Q: What does DFT (r2SCAN) give for an O atom (bonded to 1 In and 3 Zn; 2.57 Å from the defect) at an O vacancy holding two H (charge 0; as two H on metals; the missing O was bonded to 2 In, 1 Ga and 1 Zn; nearest metals Ga at 2.1 Å, In at 2.2 Å, Zn at 2.3 Å, In at 2.5 Å and Zn at 3.2 Å) in amorphous-phase InGaZnO₄ (remark: such values missed their lab check; a learned potential made the glass)?
A: The ¹⁷O quadrupole coupling C_Q (eQV_zz/h) is -2.71 MHz and the η (EFG) is 0.67.